DFT results

amorphous InGaZnO4, Zn atom (neighbours O at 1.90, 1.90, 1.97 and 2.12 Å; nearest metal Zn at 2.78 Å; 4.67 Å from the defect) at an O vacancy (charge +1; the missing O was bonded to 2 Ga and 1 Zn; nearest metals Ga at 2.3 Å, Zn at 2.7 Å, Ga at 3.2 Å, Ga at 3.3 Å and Zn at 3.5 Å)
functional: LAK on r2SCAN geometries
remark: a learned potential made the glass; this form is never the stable one in HSE06
s-orbital spin population in the atom's PAW sphere: -0.004 electrons
atomic p spin population (PAW sphere): -0.003 electrons
d component of the site-projected spin magnetisation (PAW sphere): 0.009 electrons

a-InGaZnO (In:Ga:Zn = 4:2:3), In atom (neighbours O at 2.14, 2.16, 2.17, 2.21, 2.24 and 2.33 Å; nearest metal Zn at 3.15 Å; 2.84 Å from the defect) at interstitial H (charge 0; as H on metal; nearest metals Zn at 1.8 Å, Ga at 2.6 Å, Zn at 2.8 Å, In at 2.8 Å and In at 3.1 Å)
functional: LAK on r2SCAN geometries
remark: a learned potential made the glass; the structure isn't a minimum in HSE06; this form is never the stable one in HSE06
s-orbital spin population in the atom's PAW sphere: -0.002 electrons
atomic p spin population (PAW sphere): -0.003 electrons
d component of the site-projected spin magnetisation (PAW sphere): 0.000 electrons

a-InGaZnO (In:Ga:Zn = 1:1:2), In atom (neighbours O at 2.08, 2.09, 2.11, 2.24 and 2.28 Å; nearest metal Zn at 3.07 Å; 4.08 Å from the defect) at interstitial H (charge 0; as H on metal; nearest metals Zn at 1.6 Å, Zn at 2.1 Å, Zn at 2.8 Å, Zn at 3.2 Å and In at 3.3 Å)
functional: HSE06 on r2SCAN geometries
remark: a learned potential made the glass; the structure isn't a minimum in HSE06; this form is never the stable one in HSE06
s-orbital spin population in the atom's PAW sphere: -0.001 electrons
atomic p spin population (PAW sphere): 0.000 electrons
d component of the site-projected spin magnetisation (PAW sphere): 0.001 electrons

amorphous Ga-Zn-O with Ga:Zn = 1:2, Ga atom (neighbours O at 1.79, 1.81 and 1.83 Å; nearest metal Zn at 3.04 Å; 1.88 Å from the defect) at an O vacancy (charge +1; the missing O was bonded to 1 Ga and 2 Zn; nearest metals Zn at 1.7 Å, Ga at 1.9 Å, Zn at 2.5 Å, Zn at 3.4 Å and Zn at 3.4 Å)
functional: DFT (r2SCAN)
remark: a learned potential made the glass; this form is never the stable one in HSE06
s-orbital spin population in the atom's PAW sphere: 0.028 electrons
atomic p spin population (PAW sphere): 0.067 electrons
d component of the site-projected spin magnetisation (PAW sphere): 0.013 electrons

amorphous In-Zn oxide (In:Zn = 1:2), Zn atom (neighbours O at 1.91, 1.97 and 2.00 Å; H at 1.64 Å; nearest metal Zn at 2.72 Å; 1.64 Å from the defect) at an O vacancy holding one H (charge 0; as H on metal; the missing O was bonded to 1 In and 3 Zn; nearest metals Zn at 2.0 Å, Zn at 2.2 Å, Zn at 2.3 Å, In at 2.4 Å and Zn at 2.7 Å)
functional: LAK on r2SCAN geometries
remark: a learned potential made the glass; it may ionize in a larger cell; this form is never the stable one in HSE06
s-orbital spin population in the atom's PAW sphere: 0.003 electrons
atomic p spin population (PAW sphere): 0.005 electrons
d component of the site-projected spin magnetisation (PAW sphere): 0.002 electrons

a-Ga2O3, O atom (neighbours Ga at 1.83 Å (which has 3 O), Ga at 1.88 Å (5 O), Ga at 1.98 Å (5 O); 2.91 Å from the defect) at an O vacancy (charge +1; the missing O was bonded to 3 Ga; nearest metals Ga at 1.9 Å, Ga at 2.2 Å, Ga at 2.6 Å, Ga at 2.7 Å and Ga at 2.9 Å)
functional: HSE06 on r2SCAN geometries
remark: a learned potential made the glass; this form is never the stable one in HSE06
s-orbital spin population in the atom's PAW sphere: 0.005 electrons
atomic p spin population (PAW sphere): 0.061 electrons

amorphous In-Ga-Zn oxide (In:Ga:Zn = 1:3:2), O atom (neighbours Ga at 1.86 Å (which has 4 O), Zn at 1.94 Å (4 O), Zn at 1.94 Å (4 O), In at 2.40 Å (4 O); 3.21 Å from the defect) at an O vacancy holding one H (charge 0; as H on metal; the missing O was bonded to 2 In and 1 Ga; nearest metals In at 1.7 Å, In at 2.0 Å, Ga at 2.2 Å, Zn at 3.4 Å and Zn at 3.5 Å)
functional: LAK on r2SCAN geometries
remark: a learned potential made the glass; this form is never the stable one in HSE06
s-orbital spin population in the atom's PAW sphere: 0.007 electrons
atomic p spin population (PAW sphere): 0.054 electrons

amorphous Ga-Zn-O with Ga:Zn = 5:1, Ga atom (neighbours O at 1.82, 1.83 and 1.89 Å; nearest metal Ga at 2.66 Å; 4.67 Å from the defect) with the most spin in its sphere at an O vacancy holding one H (charge 0; as H on metal; the missing O was bonded to 2 Ga and 2 Zn; nearest metals Zn at 1.8 Å, Ga at 1.9 Å, Zn at 2.2 Å, Ga at 2.3 Å and Ga at 3.2 Å)
functional: LAK on r2SCAN geometries
remark: a learned potential made the glass; this form is never the stable one in HSE06
s-orbital spin population in the atom's PAW sphere: 0.085 electrons
atomic p spin population (PAW sphere): 0.105 electrons
d component of the site-projected spin magnetisation (PAW sphere): 0.016 electrons

a-InGaZnO (In:Ga:Zn = 1:2:1), In atom (neighbours O at 2.11, 2.19, 2.19, 2.26, 2.29 and 2.35 Å; nearest metal Ga at 3.12 Å; 4.2 Å from the defect) at an O vacancy holding one H (charge 0; as H on metal; the missing O was bonded to 1 In and 2 Ga; nearest metals In at 1.7 Å, Ga at 1.8 Å, In at 2.7 Å, Ga at 2.8 Å and Ga at 3.3 Å)
functional: DFT (r2SCAN)
remark: a learned potential made the glass; it may ionize in a larger cell; this form is never the stable one in HSE06
s-orbital spin population in the atom's PAW sphere: 0.005 electrons
atomic p spin population (PAW sphere): 0.002 electrons
d component of the site-projected spin magnetisation (PAW sphere): 0.000 electrons

amorphous In-Ga oxide (In:Ga = 1:5), O atom (neighbours Ga at 1.85 Å (which has 2 O), Ga at 1.88 Å (5 O), Ga at 1.93 Å (5 O); 3.0 Å from the defect) at an O vacancy holding one H (charge 0; as H on metal; the missing O was bonded to 3 Ga; nearest metals Ga at 1.8 Å, Ga at 2.1 Å, Ga at 2.3 Å, Ga at 3.2 Å and Ga at 3.3 Å)
functional: LAK on r2SCAN geometries
remark: a learned potential made the glass; it may ionize in a larger cell; this form is never the stable one in HSE06
s-orbital spin population in the atom's PAW sphere: 0.008 electrons
atomic p spin population (PAW sphere): 0.056 electrons